DFT results

Within r2SCAN+rVV10, C$_{12}$H$_{10}$BrCuN$_{6}$ in No. 2 is found to have a volume of 10.2 Å³/atom.
Ti$_{5}$VIr$_{2}$ in No. 115 was studied in r2SCAN, where its volume equals 15.3 Å³/atom.
Within r2SCAN, Zn$_{8}$In in No. 139 is found to have a volume of 15.6 Å³/atom.
Ra$_{3}$Os$_{2}$O$_{9}$ in No. 166 was studied in r2SCAN, where its volume equals 14.8 Å³/atom.